r2SCAN+rVV10 run on SiCl4 adsorbed on α-quartz SiO2(10-10) with 7.6 vicinal silanols per nm², coverage 0.76 per nm², intact (remark: this method missed its lab check) finished: E_ad (negative values indicate attraction to the surface) = -0.38 eV
optB88-vdW//rev-vdW-DF2 run on Mo(N(CH3)2)4 adsorbed on Mo(110) precovered with 11.4 O per nm², surface cell area 1.75 nm² (remark: the same calculation in rev-vdW-DF2 missed its lab check on clean surfaces; includes a transfer of charge that depends on the cell, and is probably overstated; an adsorbed state may be short-lived; it may split as it lands; the layer has a lower arrangement that the search missed) finished: adsorption energy, with more negative values meaning stronger binding = -2.50 eV
r2SCAN+rVV10 run on TiCl₄(ads) on a-HfO₂, OH site density 6.7 /nm², adsorbed without dissociation, 0.84/nm² (remark: not checked against measurements; one small patch, and a learned potential made the glass; a bond of the surface opens) finished: E_ad (negative values indicate attraction to the surface) = -2.26 eV
ωB97M-V//r2SCAN+rVV10 run on AlCl-adsorbed hydroxylated α-Al₂O₃ (0001) surface, 15.3 bridging OH groups/nm², adsorbed without dissociation, 0.73/nm² (remark: not checked against measurements; partly dissociated, with a bond stretched by over 18%) finished: E_ad (negative values indicate attraction to the surface) = -1.14 eV
HSE06-D3//r2SCAN+rVV10 run on AlCl₃ adsorbed on Si(100)-(2×1) with one OH and one H per dimer, all OH on the same side of the row, adsorbed without dissociation, 0.85/nm² (remark: not checked against measurements; counts from the monomer, though the vapour can be largely dimers) finished: E_ad (negative values indicate attraction to the surface) = -2.07 eV
r2SCAN+rVV10//rev-vdW-DF2 run on Ru(PhEt)(chd) adsorbed on Ru(0001) precovered with 10.1 H per nm², 1.59 nm² cell, PhEt: ethylbenzene, chd: 1,3-cyclohexadiene (remark: the same calculation in rev-vdW-DF2 missed its lab check on clean surfaces; the search may have missed a lower arrangement of the layer) finished: adsorption energy, with more negative values meaning stronger binding = -2.01 eV, E_ads − E_ads(clean surface), positive if weaker = 0.38 eV